CdZn<sub>2</sub>O<sub>3</sub> (#160) by r²SCAN+rVV10 => average volume per atom 12.4 Å3/atom
Ta<sub>4</sub>Se<sub>9</sub> (#8) by r²SCAN+rVV10 => average volume per atom 26.0 Å3/atom